Computed values

| Compound | Symmetry | System | Theory | Remark | b-axis lattice thermal conductivity κ$_{lat}$ at 300 K with mass substitution on one element (HSE06, phonon BTE) [W/(m·K)] | HSE06 phonon thermal conductivity in the c direction at 300 K from the Boltzmann transport equation with the mass of one atomic species changed [W/(m·K)] |
|---|---|---|---|---|---|---|
| AgMn$_4$O$_8$ | Cm | temperature: 300, mass of: Ag, mass: 45.0 | Boltzmann equation in the hybrid HSE06, with Ag's mass set to 45 | without scattering by spins, k-mesh untested | 28.99 | 6.67 |